Calculated properties

| Formula | Case | Method | Remark | Result |
|---|---|---|---|---|
| Cu2O(100) slab with 5.6 bridge-bonded OH per nm² (native Cu oxide model) | reaction O-H* + Ru(tmm)(CO)3 → O-Ru(CO)3(tmm·H)* (Ru(tmm)(CO)3 = tricarbonyl(trimethylenemethane)ruthenium) at a full inhibitor layer of 3-hexyne (bound by hexyne + H* → C6H11*; 2.8 per nm²), less one molecule per cell,, supercell area 1.43 nm², p_gas = 10 Pa | transition-state theory on optB88-vdW//r2SCAN+rVV10 | not checked against measurements; with estimated vibrations | Arrhenius activation energy E_a with the adsorbed state as initial state, T = 250 °C 1.62 eV; common logarithm of the forward reaction rate coefficient (per second, from the adsorbed state) at 250 °C -2.7; lg(k_rev/s⁻¹), T = 250 °C 6.2; log10(forward TOF / s⁻¹) at 250 °C, without the back reaction -7.5 |
| clean Si(001)-2×1, with one Sb atom just under the site | reaction SiH4(g) → SiH3* + H* (dissociative adsorption) at the two atoms of one dimer (bare Si and bare Si), 2.36 nm² cell | transition-state theory on rev-vdW-DF2//r2SCAN+rVV10 | r2SCAN+rVV10 missed its lab check on barriers; a barrierless path may exist; its electronic state is in doubt | log10 of the rate constant in s⁻¹ from the adsorbed state at 800 °C 10.2 |
| inverse perovskite Ca3TlN | r2SCAN-optimized geometry | LAK | - | ρ₀λ product (constant mean free path approximation) 17.1 ×10⁻¹⁶ Ω m² |
| V_O in the a-SiO2/Ru(0001) stack (two Ru(0001) electrodes, O excess of 1.1 nm⁻²) | site in the amorphous SiO2 film with 2 Si bonds, 3.8 Å from the electrode's outermost plane at interface 1, 10.5×10¹³ cm⁻² | DFT-HSE06 | one site in one model; run without spin | number of electrons the electrode gains from the defect, from Bader analysis -0.03; shortest Si–Si interatomic distance across the vacancy 2.51 Å |
| the reactant complex of the gas-phase reaction Al(CH3CH(CH3)O)(CH3)2 + SiH3NHSiH3 → Al(N(SiH3)2)(CH3)2 + CH3CH(CH3)OH | singlet; second reactant: a molecular model of an imide bridge; surface modeled: silicon nitride | ωB97X-D3(BJ) | - | r_H–O (bond formed during the reaction) 2.57 Å; Mayer bond index of the H-O bond that the reaction creates 0.00 |
| amorphous multicomponent oxide with In, Ga and Zn cations in a mole ratio of 10:1:1 | O atom (bonded to 4 In at 2.09 to 2.29 Å), non-defective cell, melt-quench realization 4 | DFT-r2SCAN | such values missed their lab check; a learned potential made the glass | ¹⁷O quadrupolar coupling constant C_Q 2.19 MHz; η_Q 0.62 |
| copper–lanthanum neutral-atom pair in isolation | lowest electronic state found, unrestricted calculation | scalar-relativistic MP2 | unlike r2SCAN's | net number of unpaired spins at a separation of 0.6 Å 0.00; net number of unpaired spins at a separation of 2.2 Å 0.00 |
| organosilicate glass (SiCOH) with one methyl group to three Si (modelled as Si30C10O55H30) | one NO molecule, at one cell's lowest site, centred 2.82 Å from the nearest atom of the undisturbed glass, closest contact O to H 2.70 Å | r2SCAN+rVV10 | not checked against measurements; the glass is a bond-switching model; the search can miss sites where the gas takes an electron or reacts | solution energy (relative to the free gas, negative if bound) -0.29 eV; solution-energy zero-point correction ΔE_ZPE 0.02 eV |
| gas-phase reaction Si(iPr)(NMe2)3 → Si(NMe2)3 + iPr | - | r2SCAN-D4//PBE0-D3(BJ) | - | ΔH_diss(298 K) of the bond 311.3 kJ mol⁻¹ |
| clean vicinal Si(001)-2×1 with rebonded SB steps | reaction SiH3CH3(g) → SiH2CH3* + H* (dissociative adsorption) at two neighbouring rebonded atoms at a step's foot (bare Si and bare Si), surface cell area 4.73 nm² | r2SCAN+rVV10 | other bonds change too; the steps were kept buckled, though a level form with spins is lower in some methods | zero-point energy correction to the activation energy from the adsorbed state -0.05 eV; change in the pre-reaction adsorption energy on including ZPE 0.02 eV |
| surface decomposition of CH3CH2CH* to CH3CH2C* + H* on the Si termination of NiSi2(111) | - | r2SCAN+rVV10//rev-vdW-DF2 | the same calculation in rev-vdW-DF2 missed its lab check | activation energy (E_a) relative to the adsorbed reactant state 1.64 eV |
| InP(100)-(2×2), ending in P dimers with one H each | etch step *In + *PH2 + HF(g) → *In-F + PH3(g) (HF turning PH2 into PH3; once the site has reacted with 1 HF), surface unit cell of 1.39 nm² | r2SCAN+rVV10 | not checked against measurements | E_ads before reaction (negative = bound) -0.57 eV; reaction energy ΔE = E(separated products) − E(separated reactants) 1.85 eV |
| gas-phase dissociation MgEtCl → MgCl + C2H5 | - | r2SCAN-D4//ωB97X-D3(BJ) | not checked against measurements | bond dissociation energy (BDE) at 0 K 2.10 eV |
| AlMe3 adsorbed on AlN(0001), with three F for every four top Al atoms | adsorbed without dissociation, 1.00/nm² | ωB97M-V//r2SCAN+rVV10 | not checked against measurements; the slab has an unscreened polarization field; a bond of the surface opens | adsorption energy with respect to half a free trimethylaluminium dimer -2.73 eV |
| amorphous gallium-zinc oxide (1:2 Ga:Zn) | O vacancy (charge +1; the missing O was bonded to 1 Ga and 2 Zn; nearest metals Ga at 1.8 Å, Zn at 2.1 Å, Zn at 2.3 Å, Zn at 3.2 Å and Ga at 3.4 Å) | HSE06 on r2SCAN geometries | not checked against measurements; a learned potential made the glass; it may ionize in a larger cell; this form is never the stable one in HSE06 | rms EPR linewidth ΔB_rms (whole pattern, In, Ga and H hyperfine structure) 65.8 mT; RMS field spread σ_B of the whole In, Ga and H EPR hyperfine pattern about its center of gravity (largest single-nucleus contribution excluded) 4.1 mT; normalized participation ratio of the spin density (~160-atom cell) 0.050 |
| second transition state in the aqueous cleavage of the Si-C bond of Si(OH)3-C≡CH (a cluster model of a low-k film, as made or after a plasma) by OH⁻ | 3 further explicit waters, etchant at 1 mol/L, associative path; at this point: Si-C breaks and H transfer | ωB97M-V/SMD//B3LYP-D4 | - | Wiberg bond index (WBI) for the Si-C bond to the departing group 0.25; IAO partial charge of the central Si 1.87 e; intrinsic atomic orbital (IAO) charge of the departing carbon -0.55 e |
| lone rhodium adatom at a B step on Rh(111) whose edge has zinc in every second site | - | transition-state theory on r2SCAN+rVV10 with PBEsol's prefactor | this method missed its lab check on barriers; the adatom is metastable, as it's lower once it enters or rearranges the surface; the slab's magnetism may be an artefact; the added element's arrangement is assumed | rate constant k(25 °C) per path for descent of the step by hopping 0.0014 s⁻¹; rate constant k(100 °C) per path for descent of the step by hopping 1.5 s⁻¹; rate constant k(250 °C) per path for descent of the step by hopping 4400 s⁻¹; rate constant k(400 °C) per path for descent of the step by hopping 360000 s⁻¹ |
| O-enriched TiN(001)/monoclinic HfO2(010)/TiN(001) heterostructure (O excess of 7.5 nm⁻²) | Hf atom (bonded to 1 F at 2.02 Å and 5 O at 2.02 to 2.19 Å; bonded to the added F; 3.1 Å into the monoclinic HfO2(010) from the electrode's outer plane) at F on O's site (1.6 Å into the monoclinic HfO2(010) from the electrode's outer plane) in a stack | PBEsol ΔSCF on r2SCAN geometries | atoms' shifts narrowly missed their lab check; one small model of the interface; the frozen core made Hf's shifts 21% too large in test molecules | change in the same atom's Hf 4f binding energy on introducing the defect 0.43 eV; Hf 4f ΔBE, initial-state part (with defect minus without, same atom) 0.37 eV; final-state (screening) contribution to the Hf 4f binding energy shift relative to the same atom in the defect-free structure 0.06 eV |
| CCCCC* dissociation to CCCC* + C* over the Si-terminated C54-TiSi2(111) slab | - | rev-vdW-DF2 | the surface itself rearranges; the barrier may be too low, as DFT didn't follow the whole path | d(C–C) at the saddle point for the bond being cleaved 2.32 Å; magnitude of the TS imaginary frequency with the slab atoms held fixed 163 cm-1; total net Bader charge of the adsorbed species in the TS geometry -6.16 e; change in forward activation energy on including zero-point energy -0.05 eV |
| gaseous IrF3(OH) | name: trifluoro(hydroxo)iridium | B2GP-PLYP-D3(BJ)//ωB97X-D3(BJ) | not checked against measurements | vertical electron affinity (VEA) 3.47 eV; adiabatic electron affinity E_ea 3.78 eV; anion VDE 4.12 eV |
| aqueous-phase scission of the Si-O linkage by H2F3⁻ in the Si(CH3)3-OSiH3 cluster representing an organosilicate low-κ dielectric | 1 M etchant, +3 explicit H2O, direct reaction, no adduct formed | PBE0-D3(BJ)/SMD//B3LYP-D4 | this method missed its lab check | ΔG(separated reactants → reactant complex) at 25 °C 30.0 kJ mol⁻¹; transition-state free energy at 25 °C for silicon–fluorine bond formation, silicon–oxygen bond cleavage and 2 hydrogen transfers, referenced to infinitely separated reactants 89.5 kJ mol⁻¹; ΔG of the product complex vs. separated reactants (25 °C) 26.9 kJ mol⁻¹ |
| an isolated pair of neutral Fe and Te atoms | lowest electronic state found, relative to the separate atoms | scalar-relativistic LDA | not checked against measurements | interatomic potential energy U(r) at r = 2.2 Å -3.996 eV |
| an O vacancy with 2 N in place of 2 O beside it near the interface of amorphous SiO2 on amorphous InGaZnO4 | 1.2 Å into the amorphous InGaZnO4 from interface 2 | DFT-r2SCAN | one site in one model; one charge is only metastable; the glass itself may hold the carrier; the same calculation in HSE06 missed its lab check | defect level (0/-2) above E_V of a-InGaZnO4 2.07 eV; defect level (-1/-2) above E_V of a-InGaZnO4 1.60 eV |
| Zr-alloyed BaTiO3 perovskite with 6 Zr on the Ti sublattice per 8 formula units | one quasi-random cell, stress-free, space group Cmc21, pseudocubic axes a ≤ b ≤ c | DFT-PBEsol | not checked against measurements; includes local shifts around the defects | site-averaged Ti polar displacement δ_a 0.000 Å; b component of the average Ti polar displacement 0.000 Å; mean Ti polar displacement ⟨u_c⟩ 0.172 Å |